{"formula": "monoclinic BiIn2SbTe4", "sg": "P2/m", "case": "iodine-on-tellurium substitution (next to 2 Bi, 3 In and 1 Sb), 1/16 substitution", "xc": "DFT-LDA", "remark": "doubtful: it includes the strain energy of another functional's geometry", "substitution energy [eV]": -0.09}
{"formula": "La2Y2Sb3Bi", "sg": "I4/mmm", "xc": "r2SCAN meta-GGA", "volume [A^3/atom]": 33.1}
{"formula": "hexagonal Cu3Ni (11-20)", "sg": "P-6m2", "case": "7.5 Å thick", "xc": "GGA-PBEsol", "surface formation energy [J/m²]": 2.15}
{"formula": "tetragonal CuPd9Pt2", "sg": "P4/mmm", "xc": "r²SCAN+SOC", "density of states N(E) averaged over approximately E_F ± 0.4 eV [states/eV per atom]": 1.383}
{"formula": "cubic Ga4Ru4Ca3", "sg": "I-43m", "case": "neutral calcium-site vacancy, 33 atoms/cell", "xc": "r2SCAN meta-GGA", "density of states N(E) averaged over approximately E_F ± 0.4 eV [states/eV per atom]": 0.682}
{"formula": "hexagonal Li2Ba2SbBi (11-20)", "sg": "P-6m2", "case": "7.4 Å thick", "xc": "GGA-PBEsol", "E_vac − E_CBM [eV]": 3.22}
{"formula": "Au3AgIn5", "sg": "I-4m2", "case": "(100) surface, 6.9 Å film", "xc": "r2SCAN meta-GGA", "surface formation energy [J/m²]": 0.68}
{"formula": "CuGeF6", "sg": "P-1", "case": "neutral F vacancy (site 2 of 3), 32-atom cell", "xc": "r2SCAN meta-GGA", "average outward displacement of the defect's nearest neighbors [Å]": 0.137, "maximum host-atom displacement [Å]": 0.498}
{"formula": "cubic MgBa2SO6 (110)", "sg": "Fm-3m", "case": "8.2 Å thick", "xc": "HSE06@PBE", "VBM depth below vacuum [eV]": 6.22}
{"formula": "MgZn7S5Se3", "sg": "P3m1", "xc": "DSH", "calculated maximum gap around the Fermi energy [eV]": 3.270, "calculated E_LUMO − E_HOMO [eV]": 3.270}
{"formula": "AlIrRuTi", "case": "slab model of the (110) surface, ~11 Å thick", "xc": "SG4", "WF [eV]": 4.55}
{"formula": "orthorhombic NiCoTi2", "sg": "Amm2", "xc": "EAM (force field)", "remark": "doubtful: it relaxed to a cell whose proportions differ from the given one's by over 8%", "maximum zone-centre phonon frequency ω_max of the modelled cell [cm⁻¹]": 328.6}
{"formula": "monoclinic TcSrO3 (100)", "sg": "C2/m", "case": "18.2 Å thick", "xc": "HLE17", "E_vac − E_CBM [eV]": 4.47}
{"formula": "K2OsBr6", "sg": "C2/m", "case": "(001) surface, 17.8 Å film", "xc": "HSE12", "remark": "doubtful: it includes the strain energy of another functional's geometry", "surface formation energy [J/m²]": 0.05}
{"formula": "tetragonal WGaInO6", "sg": "P-421m", "case": "neutral gallium-on-tungsten antisite defect, 36 atoms per supercell, pure elements as reference", "xc": "GGA-PBEsol", "E_form [eV]": 7.44}
{"formula": "hexagonal Ni3Ta2Ge (10-10)", "sg": "P63/mmc", "case": "12.6 Å thick", "xc": "HSE12", "WF [eV]": 4.25}